Calculated properties

1. corundum (Al₂O₃), Si–Ca defect pair (Si_{Al}–Ca_{Al}), charge state +1, total spin 1/2, approximate point group C1: hybrid DFT (HSE06) total spin population on the Al atoms -0.02 electrons, total spin population on the Ca atoms 0.01 electrons, total spin population on the O atoms 1.00 electrons, total spin population on the Si atoms 0.00 electrons
2. w-AlN, Y–Si defect pair (Y_{Al}–Si_{Al}), charge state 0, total spin 1/2, approximate point group C1: PBEsol on HSE06 geometries total spin population on the Al atoms 0.27 electrons, total spin population on the N atoms 0.38 electrons, total spin population on the Si atoms 0.20 electrons, total spin population on the Y atoms 0.15 electrons